First-principles data

crystal & symmetry & functional & result & lab value \\
\hline
Ba3SrSn3Si & #31 & r²SCAN & calculated density 5.02 g/cm^3; decomposition energy ΔEd (compound minus competing phases) 54 meV per atom; E_coh 3.51 eV/atom; density of states at the Fermi level 0.24 per eV per atom & - \\
Hf2Ta5Ga & #123 & r²SCAN & calculated density 14.89 g/cm^3; decomposition energy ΔEd (compound minus competing phases) 62 meV per atom; E_coh 7.04 eV/atom; density of states at the Fermi level 1.08 per eV per atom & - \\
Rb3(NO2)Br2 & P1 & r2SCAN+rVV10 & calculated density 3.21 g/cm^3; decomposition energy ΔEd (compound minus competing phases) 19 meV per atom; E_coh 3.49 eV/atom & - \\
Li3LuAs2 & #164 & r²SCAN & calculated density 5.70 g/cm^3; E_coh 3.58 eV/atom & - \\
RbNaB2Cl8 & #166 & r2SCAN+rVV10 & calculated density 2.43 g/cm^3; decomposition energy ΔEd (compound minus competing phases) 12 meV per atom; E_coh 3.64 eV/atom & - \\
Rb2SnAs2 & Ibam & r2SCAN+rVV10 & calculated density 4.07 g/cm^3; decomposition energy ΔEd (compound minus competing phases) -21 meV per atom; E_coh 2.80 eV/atom & - \\
Rb2TlIBr2 & #164 & PBEsol & calculated density 5.27 g/cm^3 & - \\
RbGa3 & #119 & r²SCAN & calculated density 4.95 g/cm^3; decomposition energy ΔEd (compound minus competing phases) -49 meV per atom; E_coh 2.54 eV/atom & - \\
Li2HgSeI2 & #36 & r2SCAN+rVV10 & calculated density 4.94 g/cm^3; decomposition energy ΔEd (compound minus competing phases) 14 meV per atom; E_coh 2.58 eV/atom & - \\
uranyl sulfate (UO2(SO4)) & #220 & r²SCAN & calculated density 4.95 g/cm^3; decomposition energy ΔEd (compound minus competing phases) 63 meV per atom; E_coh 5.49 eV/atom & UO2(SO4) (phase not stated): density 5.24 g/cm³ \\
CsSn(CO3)F & #8 & r²SCAN & calculated density 4.02 g/cm^3; decomposition energy ΔEd (compound minus competing phases) 63 meV per atom; E_coh 4.88 eV/atom & - \\
lead magnesium tungstate (Pb2MgWO6) & #146 & r²SCAN & calculated density 9.33 g/cm^3; decomposition energy ΔEd (compound minus competing phases) 6 meV per atom; E_coh 5.33 eV/atom & Pb2MgWO6 (C2221): density 9190 kg/m³ \\